- SiF<sub>3</sub>-OSi(OSiH<sub>3</sub>)<sub>3</sub> cluster model of SiO<sub>2</sub> in the second intermediate state of silicon–oxygen bond scission by HF<sub>2</sub>⁻ in water, 3 further explicit waters, etchant at 1 mol/L, associative path; at this point: adduct: ωB97M-V/SMD//B3LYP-D4 Wiberg index of the scissile Si–O bond to the leaving group 0.54, IAO atomic charge at the Si centre 1.98 e, leaving O atom charge (IAO) -1.02 e
- gas-phase electron-impact dissociative ionization SnF(NH<sub>2</sub>) + e⁻ → F⁺ + Sn(NH<sub>2</sub>) + 2e⁻: ωB97M-V//ωB97X-D3(BJ) (remark: not checked against measurements) thermodynamic threshold energy at 0 K 22.67 eV
- Pca21-phase Hf<sub>0.5</sub>Zr<sub>0.5</sub>O<sub>2</sub> doped with 6.25% Gd and 6.25% Ga (cation-site basis) and containing 3.12% compensating O vacancies (O-site basis), no applied stress, one quasirandom Hf<sub>14</sub>Zr<sub>14</sub>Gd<sub>2</sub>Ga<sub>2</sub>O<sub>62</sub> supercell, single-domain homogeneous reversal, Pbcm-mediated, O crossing from one side of the cation planes to the other: DFT (PBEsol) (remark: not checked against measurements; includes an atom's hop to another site) ferroelectric switching energy barrier 152.9 meV per formula unit, energy difference between the reversed and initial states at fixed dopant positions 5.4 meV per formula unit, P<sub>s</sub> along c (ΔP/2) 70.7 μC/cm2
- wz-GaN with a cation-site Y concentration of 8.33%, (0001)-oriented film at 0% epitaxial strain, biaxial, one Ga<sub>44</sub>Y<sub>4</sub>N<sub>48</sub> special quasirandom structure, uniform switching through the hexagonal layered (h-BN-type) phase: HSE06 on r2SCAN+rVV10 geometries (remark: not checked against measurements) ferroelectric switching energy barrier 505.6 meV per formula unit
- CH<sub>2</sub>CNH* → CHCNH* + H* on Rh(111): RPBE//rev-vdW-DF2 (remark: not checked against measurements) ΔE<sub>rxn</sub> (species adsorbed separately) 0.17 eV
- pair of neutral Ag and Lu atoms in vacuum, head-on impact, CM-frame energies, lowest electronic state obtained: scalar-relativistic LDA (remark: not checked against measurements) distance of closest approach at 1 eV 1.936 Å, distance of closest approach at 3 eV 1.842 Å, distance of closest approach at 10 eV 1.658 Å, distance of closest approach at 30 eV 1.438 Å, distance of closest approach at 100 eV 1.176 Å, distance of closest approach at 300 eV 0.945 Å
- gas-phase elimination of the CF<sub>3</sub>⁻ anion from (CF<sub>3</sub>CO)<sub>2</sub>O⁻ to leave CF<sub>3</sub>C(O)OCO, parent molecule: trifluoroacetic anhydride: ωB97M-V//ωB97X-D3(BJ) (remark: not checked against measurements) reaction energy for dissociation at 0 K 3.22 eV
- the aqueous cleavage of the Sb-O bond of Sb(OH)2-OSb(OH)2 (a cluster model of the native oxide of a III-V compound of Sb) by water, 3 further explicit waters, in pure water, associative path: ωB97M-V/C-PCM//B3LYP-D4 (remark: this method missed its lab check) G<sub>rel</sub> of the reactant complex (RC) at 25 °C, with the infinitely separated reactants set to zero 19.1 kJ/mol, ΔG<sub>TS1</sub> relative to the sum of the isolated reactants (Sb–O bond making, T = 25 °C) 23.1 kJ/mol, ΔG(INT1, adduct) at 25 °C relative to separated reactants 12.0 kJ/mol, Gibbs free energy of the second intermediate (adduct) relative to the separated reactants at 25 °C 60.8 kJ/mol, TS3 Gibbs energy vs. free reactants (2 H transfers, 25 °C) 73.0 kJ/mol, free energy of adduct intermediate IM3 with respect to the isolated reactants at 25 °C 22.2 kJ/mol
- aqueous conversion of [CoCl3(H2O)3]⁻ (distorted octahedral, quartet) to [CoCl3(H2O)]⁻ (tetrahedral, quartet), water gained or lost referenced to the liquid: PBE0-D3(BJ)/SMD//B3LYP-D4 with no outer waters (remark: not checked against measurements) standard Gibbs free energy change at 25 °C -34.1 kJ/mol
- amorphous multicomponent oxide with In, Ga and Zn cations in a mole ratio of 5:1:3, random atom, defect-free: LAK ΔSCF on r2SCAN geometries (remark: not checked against measurements; a learned potential made the glass) E<sub>b</sub>(In 3d, highest of 8 sites) − E<sub>b</sub>(In 3d, defect-free film mean) 0.41 eV, site-to-site variation (1σ) in the In 3d core-level shift across 8 sites 0.21 eV, O 1s core-level shift (CLS) averaged over 32 sites and referenced to the mean O binding energy in the defect-free film -0.06 eV, lowest of 32 site-resolved oxygen 1s binding-energy shifts, with the oxygen mean in the defect-free film taken as zero -0.89 eV, E<sub>b</sub>(O 1s, highest of 32 sites) − E<sub>b</sub>(O 1s, defect-free film mean) 0.80 eV, site-to-site variation (1σ) in the O 1s core-level shift across 32 sites 0.38 eV
- an O vacancy holding one H in amorphous In-Ga-Zn oxide (In:Ga:Zn = 1:3:2), 24 sampled sites that can trap electrons, Fermi level at the conduction band minimum: HISS (remark: a learned potential made the glass; not checked against measurements) percentage of sites favoring the -1 charge state energetically 54 %, percentage of sites favoring the +1 charge state energetically 46 %
- gaseous MgCl(NEt2)⁻, doublet, anion of: chloro(diethylamido)magnesium: ωB97X-D3(BJ) magnesium–chlorine distance 2.319 Å, magnesium–nitrogen distance 1.965 Å, Cl–Mg–N angle 114 degrees
- chlorine substituting for oxygen in amorphous InGaZnO<sub>4</sub> generated with a cooling rate of 270 K/ps, O site coordinated by one Ga (1.83 Å), one Zn (2.02 Å) and two In (2.14, 2.21 Å) in the pristine host: HSE06 hybrid DFT (remark: a learned potential made the glass; not checked against measurements; one site in one model; includes a lasting rearrangement of the glass) charge-state transition level (+/-) under the CBM -0.37 eV
- CCCHCHCC/IrAl(110) with mixed Al/Ir termination: rev-vdW-DF2 q<sub>Bader</sub>(ads) -2.12 e, adsorption-induced work function change at a coverage of one adsorbate per 1.02 nm² -0.72 eV, highest harmonic wavenumber of the adsorbate 3084 cm⁻¹
- SiH(ads) → H(ads) + Si(ads) on δ-Ni<sub>2</sub>Si(100) (Ni-terminated, cell axes b < a < c): harmonic transition-state theory on rev-vdW-DF2 (remark: this method missed its lab check on barriers; the surface itself rearranges) log10 of the reverse rate constant in s⁻¹ at 300 °C, per site at unit coverages 11.2
- Au (fcc) sigma-7 (321)[-111] symmetric tilt grain boundary with Pb solute, area per solute atom of 0.95 nm²: RPBE (remark: the same calculation in r2SCAN missed its lab check) ΔE<sub>seg</sub> for the most stable segregation site, bulk Au substitutional reference (negative = attractive) -0.55 eV